Calculated properties

r2SCAN+rVV10 gives monoclinic Gd20O23(O2)7 (space group C2/m) a maximum atomic magnetic moment μ_max of 6.84 Bohr magnetons, a μ_0M_s of 0.00 T and a min(E_non-FM) − E_FM of -3 meV per magnetic atom.

r²SCAN predicts that CuMnS2 (space group Cm) has a maximum atomic magnetic moment μ_max of 3.66 Bohr magnetons, a μ_0M_s of 0.00 T, an absolute DOS spin polarization at E_F of 0.00 % and a min(E_non-FM) − E_FM of -25 meV per magnetic atom.

r²SCAN gives CuRu2Cl6 (space group Cm) (remark: the magnetic order is undecided) a maximum atomic magnetic moment μ_max of 0.38 Bohr magnetons, a μ_0M_s of 0.00 T and a min(E_non-FM) − E_FM of -1 meV per magnetic atom.